Task: estimate the ωB97M-V//ωB97X-D3(BJ) result for gaseous Rh(acac)2⁺ (singlet, cation of: bis(acetylacetonato)rhodium) (remark: a ground state's spin is unsure).
Answer: electronic energy of the triplet relative to the singlet 0.08 eV

Q: What does PBE0-D3(BJ) give for gaseous Ti(NCO)4?
A: The Ti-N distance (centre to ligand) is 1.866 Å, the intrinsic atomic orbital charge on the central Ti is 1.48 e and the Bader charge on the central Ti is 2.31 e.